DFT results

Ti2PdSi2 (P4/mbm, no. 127) by optB86b-vdW => calculated energy band gap 0.00 eV
orthorhombic cadmium diphosphide, Fe-on-Cd substitution (Fe_Cd), 25% Fe doping by GGA-PBEsol (remark: doubtful: the moment doesn't fit the electron count, so bands are partly filled on this k-mesh) => calculated energy separation between the highest filled and lowest empty states 0.000 eV
W2MoTe6 (P3m1, no. 156), neutral Te monovacancy (V_Te) (site 1 of 6), 36-site supercell by r²SCAN+rVV10 => average outward displacement of the defect's nearest neighbors -0.180 Å, max. displacement of host atoms 0.217 Å
V3Cu2 (I4/mmm, no. 139) by HSE => calculated energy band gap 0.00 eV
Ni2PtF8, (001) film, about 8 Å thick (on the ordered crystal's own axes), with H for the outermost F by HISS => highest spin magnetic moment among all atomic sites 1.821 μ_B
ScCu2Al (Fm-3m, no. 225), Ta-on-Sc substitution (Ta_Sc), site fraction 1/8 by r²SCAN => average DOS within approximately ±0.4 eV of the Fermi level 0.309 states/eV per atom
In4NAs3 (P21, no. 4), Al-on-In substitution (Al_In) (site 2 of 4), site fraction 1/16 by optB88-vdW => calculated energy separation between the highest filled and lowest empty states 0.000 eV
BiSeBr (bismuth selenide bromide) (P3m1, no. 156), atomically thin sheet, layer count 1 by r²SCAN+D3(BJ) (remark: doubtful) => electron affinity (EA) 4.48 eV
FeCoAs (P-62m, no. 189) by AM05 => average DOS within approximately ±0.4 eV of the Fermi level 0.862 states/eV per atom, spin polarization P close to the Fermi level -61.50 %, highest spin magnetic moment among all atomic sites 1.968 μ_B
Sc2SbSe (P-6m2, no. 187) by HSE (remark: doubtful: it includes the strain energy of another functional's geometry) => E_form -1.43 eV atom⁻¹
Zn4Hf3SnO12 (P-1) by HSE (remark: doubtful: it includes the strain energy of another functional's geometry) => mixing enthalpy with respect to Pnma ZnHfO3 and Pnma ZnSnO3 -0.480 meV/atom
Zr2Pt2AlBi (I-42d) by GGA-PBEsol => calculated minimum vertical band gap 0.977 eV
Fe2O3 (diiron trioxide) (R-3c, no. 167) by r²SCAN (remark: doubtful: the run may have ended in a false, metastable or unconverged electronic or spin state) => magnetic moment per atom 0.40 μB/atom; vs expt.: saturation moment per atom = 0.002 μB (α (hematite), in a saturating field, along perpendicular to [111], weak ferromagnetic moment of canted antiferromagnet)
Y2LuScO6 (P21/c, no. 14) by MACE-MPA-0 (machine-learned potential) => volume 13.1 Å³/atom
AgAl8(100) slab (I4/mmm, no. 139), 12.8 Å slab by EAM (force field) => γ_surf 1.07 J/m²
Cu3NbS3Se (R3m), Mg substituting for Cu, 1 in 12 by GGA-PBEsol => substitution energy -0.01 eV